Computed values

DFT (r2SCAN) predicts that lead-tin yellow type I (Pb$_{2}$SnO$_{4}$) (P4$_{2}$/mbc) (temperature: 300 K) has a κ$_{L}$ ∥ a (within one 100 nm grain) of 1.5 W/mK, an intragrain lattice thermal conductivity along b for a grain size of 100 nm of 1.5 W/mK and a κ$_{L}$ along c in a single 100 nm grain of 3.4 W/mK. DFT (r2SCAN) predicts that Ba$_{3}$NaSbO$_{6}$ (R$\bar{3}$c) (temperature: 600 K) has a κ$_{L}$ ∥ a (within one 100 nm grain) of 1.6 W/mK, an intragrain lattice thermal conductivity along b for a grain size of 100 nm of 1.6 W/mK and a κ$_{L}$ along c in a single 100 nm grain of 1.9 W/mK. DFT (r2SCAN) gives MgLa$_{2}$GeO$_{6}$ (R$\bar{3}$) (temperature: 600 K) a κ$_{L}$ ∥ a (within one 100 nm grain) of 1.6 W/mK, an intragrain lattice thermal conductivity along b for a grain size of 100 nm of 1.6 W/mK and a κ$_{L}$ along c in a single 100 nm grain of 1.9 W/mK. DFT (r2SCAN) predicts that Ga-1212 GaCu$_{2}$EuSr$_{2}$O$_{7}$ (temperature: 300 K) has a κ$_{L}$ ∥ a (within one 100 nm grain) of 1.7 W/mK, an intragrain lattice thermal conductivity along b for a grain size of 100 nm of 2.9 W/mK and a κ$_{L}$ along c in a single 100 nm grain of 3.5 W/mK. DFT (r2SCAN) gives YBiV$_{2}$O$_{8}$ (yttrium bismuth vanadium oxide) (I$\bar{4}$m2) (temperature: 300 K) a κ$_{L}$ ∥ a (within one 100 nm grain) of 2.2 W/mK, an intragrain lattice thermal conductivity along b for a grain size of 100 nm of 2.2 W/mK and a κ$_{L}$ along c in a single 100 nm grain of 3.3 W/mK. DFT (r2SCAN) predicts that Zn$_{2}$SiSe$_{4}$ (I$\bar{4}$2m) (temperature: 600 K) has a κ$_{L}$ ∥ a (within one 100 nm grain) of 1.9 W/mK, an intragrain lattice thermal conductivity along b for a grain size of 100 nm of 1.9 W/mK and a κ$_{L}$ along c in a single 100 nm grain of 3.0 W/mK. r2SCAN+U gives CoTeO$_{4}$ (P2$_{1}$/c) (temperature: 300 K) a κ$_{L}$ ∥ a (within one 100 nm grain) of 8.0 W/mK, an intragrain lattice thermal conductivity along b for a grain size of 100 nm of 9.7 W/mK and a κ$_{L}$ along c in a single 100 nm grain of 13 W/mK. DFT (r2SCAN) predicts that HfBaGe$_{2}$O$_{7}$ (C2) (temperature: 300 K) has a κ$_{L}$ ∥ a (within one 100 nm grain) of 3.3 W/mK, an intragrain lattice thermal conductivity along b for a grain size of 100 nm of 2.1 W/mK and a κ$_{L}$ along c in a single 100 nm grain of 3.5 W/mK. r2SCAN+rVV10 gives NaScCl4 (Pbcn) (at 300 K) a κ$_{L}$ ∥ a (within one 100 nm grain) of 0.73 W/mK, an intragrain lattice thermal conductivity along b for a grain size of 100 nm of 0.71 W/mK and a κ$_{L}$ along c in a single 100 nm grain of 1.1 W/mK. r2SCAN+U predicts that La2MgNiO6 (R-3) (at 300 K) has a κ$_{L}$ ∥ a (within one 100 nm grain) of 2.5 W/mK, an intragrain lattice thermal conductivity along b for a grain size of 100 nm of 2.5 W/mK and a κ$_{L}$ along c in a single 100 nm grain of 3.0 W/mK. r2SCAN+U predicts that Sr$_{4}$Fe$_{4}$O$_{11}$ (strontium iron oxide) (Cmmm) (temperature: 300 K) has a κ$_{L}$ ∥ a (within one 100 nm grain) of 2.8 W/mK, an intragrain lattice thermal conductivity along b for a grain size of 100 nm of 2.8 W/mK and a κ$_{L}$ along c in a single 100 nm grain of 2.9 W/mK. r2SCAN+rVV10 gives Ba$_{6}$SbP$_{3}$ (P2$_{1}$/m) (temperature: 600 K) a κ$_{L}$ ∥ a (within one 100 nm grain) of 0.43 W/mK, an intragrain lattice thermal conductivity along b for a grain size of 100 nm of 0.74 W/mK and a κ$_{L}$ along c in a single 100 nm grain of 0.54 W/mK. r2SCAN+rVV10 gives BiSr$_{4}$NTe (I4mm) (temperature: 300 K) a κ$_{L}$ ∥ a (within one 100 nm grain) of 1.8 W/mK, an intragrain lattice thermal conductivity along b for a grain size of 100 nm of 1.8 W/mK and a κ$_{L}$ along c in a single 100 nm grain of 0.67 W/mK. r2SCAN+U predicts that TiV2O6 (Cm) (at 600 K) has a κ$_{L}$ ∥ a (within one 100 nm grain) of 2.5 W/mK, an intragrain lattice thermal conductivity along b for a grain size of 100 nm of 4.1 W/mK and a κ$_{L}$ along c in a single 100 nm grain of 3.7 W/mK. DFT (r2SCAN) gives BaNbVO$_{6}$ (barium niobium vanadium oxide) (P3) (temperature: 300 K) a κ$_{L}$ ∥ a (within one 100 nm grain) of 2.7 W/mK, an intragrain lattice thermal conductivity along b for a grain size of 100 nm of 2.7 W/mK and a κ$_{L}$ along c in a single 100 nm grain of 1.4 W/mK. DFT (r2SCAN) gives Ag5MgSbO6 (P-31c) (at 300 K) a κ$_{L}$ ∥ a (within one 100 nm grain) of 1.6 W/mK, an intragrain lattice thermal conductivity along b for a grain size of 100 nm of 1.6 W/mK and a κ$_{L}$ along c in a single 100 nm grain of 2.7 W/mK.